Calculated properties

Within DFT-r2SCAN, zincblende SiGe ([001], [110] shear strain component = +3.6%) is found to have a nearest-neighbor distance averaged over all atoms of 2.380 Å, a shortest Si nearest-neighbour distance of 2.380 Å and a longest Si–neighbour distance in the first coordination sphere of 2.422 Å.
TiTaPtAl3 (space group Amm2) was studied in MACE-MPA-0 (machine-learned potential), where its formation enthalpy equals -0.52 eV atom⁻¹.
BaMg3O4 (space group Cmmm, No. 65) was studied in TM (remark: doubtful), where its hole effective mass m_h* harmonically averaged over directions equals 1.074 mₑ.
Within DFT-r2SCAN, HfZrMoIr (space group F-43m, No. 216) (remark: without LO-TO splitting) is found to have a highest Γ-point phonon frequency of 198 cm-1.
Within EAM (force field), Ti2W (space group C2/m, No. 12) is found to have a lowest zone-centre optic mode frequency (negative when imaginary) of 75.37 cm-1.
Within vdW-DF3-opt2, CsRbPb2STe2 (space group Cm, No. 8) is found to have a volume of 41.5 Å3/atom.
Within DFT-r2SCAN, Mg3HgS4 (space group Cmmm, No. 65) ([100], [010] shear strain component = +5.4%) is found to have a calculated E_gap of 0.58 eV.
PbSi3CGe3 (space group Pmm2, No. 25) (+3.6% (100) biaxial strain) was studied in GFN1-xTB (tight binding) (remark: without LO-TO splitting), where its highest Γ-point phonon frequency equals 689 cm-1.
Within mBJ, CdAlSbTe (space group R3m, No. 160) is found to have a calculated E_gap of 1.72 eV.
c-boron monophosphide (+1% [110] uniaxial strain) was studied in optPBE-vdW, where its energy relative to the unstrained structure equals 1.304 meV per atom and its tension-positive uniaxial stress equals 3.600 GPa.
Within PBEsol+DMFT, Cr2Ir (space group Fd-3m, No. 227) is found to have a largest screened d-shell local moment in the paramagnetic phase of 0.143 μB, a largest instantaneous d-shell magnetic moment of 1.892 μB and a mass enhancement factor of 1.171.
Ga4BSb5 (space group I-4m2, No. 119) was studied in DFT-r2SCAN, where its calculated density equals 5.630 g/cc, its nearest-neighbor distance averaged over all atoms equals 2.564 Å, its cell length a equals 4.201 Å, its cell length c equals 30.03 Å and its average distance from the Sb site to its 4 nearest neighbors equals 2.585 Å.
K2CaZnSTe2 (space group Cm, No. 8) was studied in DFT-PBEsol, where its bulk modulus K equals 20 GPa.
AlGeTe2 (space group R-3m, No. 166) was studied in WC+SOC, where its density of states within about 0.2 eV of the Fermi energy equals 0.354 states/eV per atom and its avg. Fermi velocity v_F equals 7.707 10⁵ m/s.
Within DFT-PBEsol, SrRu2O6 (space group P-31m, No. 162) ([1-100], [0001] shear strain component = +0.75%) is found to have an energy relative to the unstrained structure of 0.090 meV per atom and a shear stress τ of 0.286 GPa.
Within DFT-r2SCAN, NbW2Mo9 (space group Immm, No. 71) (+0.75% (010) biaxial strain) is found to have a density of states within about 0.4 eV of the Fermi energy of 0.538 states/eV per atom, an energy relative to the unstrained structure of 2.450 meV per atom and a half-trace of the in-plane stress tensor (compression negative) of 3.308 GPa.